Crystal	Space group	Theory	Result
Lu3U2O10	C2/m	r²SCAN+U shifted to the HSE06 gap	n(589 nm) at 56° from c 1.93; n_b(589 nm) 2.15; n(589 nm) at 13° from the a axis 2.45
La3Nb2N6	I4/mmm	r²SCAN	real part of the dielectric function at 633 nm 8.7; imaginary relative permittivity (2nk) at 633 nm 1.5